Computed values

[DFT-r2SCAN] RbCuNi2S4 (C2/m): net magnetic moment μ = 0.00 μ_B/atom
[DFT-PBE] GeLi2O4Sr (I-42m, tetragonal): net magnetic moment μ = 0.00 μ_B/atom
[DFT-r2SCAN] AuLa2LiO6 (P2_1/c, monoclinic): net magnetic moment μ = 0.00 μ_B/atom
[DFT-r2SCAN] Ca2Mn3O12Sb2 (R-3, rhombohedral) (remark: the magnetic order is undecided): net magnetic moment μ = 0.00 μ_B/atom
[r2SCAN+rVV10] ThSbAs (P4/nmm): net magnetic moment μ = 0.00 μ_B/atom
[DFT-r2SCAN] F7RhSr (P2_1, monoclinic): net magnetic moment μ = 0.00 μ_B/atom
[PBE0] B2MgO4 (Pbcn, orthorhombic): net magnetic moment μ = 0.00 μ_B/atom
[DFT-r2SCAN] BaBO2Cl (P21): net magnetic moment μ = 0.00 μ_B/atom
[DFT-r2SCAN] Ag5La12Ru2 (Immm, orthorhombic): net magnetic moment μ = 0.00 μ_B/atom
[DFT-r2SCAN] Al3RhSc2 (P6_3/mmc, hexagonal): net magnetic moment μ = 0.00 μ_B/atom
[DFT-PBE] Ga2Ir5Sc3 (R-3m, rhombohedral): net magnetic moment μ = 0.00 μ_B/atom
[DFT-PBE] MgPd2Y2 (P4/mbm, tetragonal): net magnetic moment μ = 0.00 μ_B/atom